Computed values

formula  system  functional  remark  change in adsorption energy from the clean surface (positive if weaker) [eV]
Ru(CH3C(O)CHC(CH2)O)(acac)(CO)2 adsorbed on Ru(0001) precovered with 15.7 Si per nm²  1.59 nm² cell, acac: acetylacetonate  optB88-vdW//rev-vdW-DF2  the same calculation in rev-vdW-DF2 missed its lab check on clean surfaces; an adsorbed state may be short-lived; the search may have missed a lower arrangement of the layer; the clean surface was searched harder than the layer  0.88
adsorbed NO on Rh(111) bearing 1.3 preadsorbed 1,1,1,5,5,5-hexafluoroacetylacetonate (hfac) groups per nm²  1.57 nm² cell, hfac: hexafluoroacetylacetonate  optB88-vdW//rev-vdW-DF2  the same calculation in rev-vdW-DF2 missed its lab check on clean surfaces; the clean surface's cell may differ in width  0.01